Simulation summary

At the DFT (PBEsol) level, the (11-20) face of chromium aluminum carbide (space group R-3m) (4.2 Å thick layer) shows an E_surf of 2.92 J m-2.
At the r2SCAN meta-GGA level, Mo substituting for Bi (6-fold site) in BiNbO4 (space group P-1) (1 in 4) shows a total spin moment m_s of the cell of 3 μ_B and a maximum atom-resolved spin moment of 1.868 μ_B.
According to r²SCAN+SOC, the Bi_Sb defect (site 1 of 2) in In7P2As2Sb3 (space group I-4m2) (site fraction 1/6) has an energy of substitution of 0.49 eV.
At the r2SCAN meta-GGA level, a neutral Cu-on-Nb antisite in NbPdCu4 (space group F-43m) (24-atom cell) shows an average nearest-neighbor outward relaxation at the defect site of 0.001 Å and a largest displacement magnitude among host-lattice atoms of 0.101 Å.
At the DFT-LDA level, La2SSe2 (space group Cmcm) shows a calculated band gap of 0.53 eV.
At the DFT (PBEsol) level, Cl substituting for Se (next to 1 Cd, 2 Hg and 1 Zn) in Cd2HgZn3Se6 (space group Cm) (1 in 18) shows a calculated maximum gap around the Fermi energy of 0.525 eV and a calculated energy gap between occupied and unoccupied states of 0.000 eV.
According to HSE06+D3, Au4As4SeS3 (space group P1) has an avg. distance from Se to its 3 NNs of 2.472 Å.
According to r²SCAN+D3(BJ), SrH2S2 (space group P-3m1) has a calculated maximum gap around the Fermi energy of 3.850 eV and a calculated energy gap between occupied and unoccupied states of 3.850 eV.
At the DFT (PBEsol) level, SrV2O6 (space group C2/c) (remark: without LO-TO splitting) shows a top zone-centre optical mode of 978 cm⁻¹.
According to HSE06 hybrid DFT, the (110) face of AlNb2Ta (space group P4/mmm) (11.9 Å thick layer) (remark: doubtful: it includes the strain energy of another functional's geometry) has an E_surf of 2.39 J m-2.
According to r²SCAN+rVV10, the (10-11) face of Ni3Pd2 (space group R-3m) (6.8 Å thick layer) has a density of states within about 0.2 eV of the Fermi energy of 1.002 states/eV per atom, a spin polarisation near the Fermi level of -58.48 % and a maximum atom-resolved spin moment of 0.978 μ_B.
At the MACE-MPA-0 (machine-learned potential) level, a neutral Ge-on-Se antisite (site 1 of 3) in Ge6SSe3Te2 (space group P1) (36-atom cell, from the pure elements) shows a defect formation enthalpy ΔH_f of 1.14 eV.
At the HSE06 hybrid DFT level, the (001) face of CuPt2 (space group Pnma) (16.2 Å thick layer) shows a density of states within about 0.2 eV of the Fermi energy of 0.528 states/eV per atom.
According to HISS, the (110) face of ZnFeTi4 (space group P4/mmm) (10.4 Å thick layer) has a WF of 4.32 eV.
At the GW (G0W0 from HSE06) level, TaAlTiNaO6 (space group R3) shows a calculated band gap of 2.54 eV.
According to DFT (PBEsol), the V_Ga× defect (site 1 of 3) in Ga5InP6 (space group P2) (calculated in a cell of 24 atoms) has a calculated maximum gap around the Fermi energy of 1.137 eV and a calculated energy gap between occupied and unoccupied states of 0.000 eV.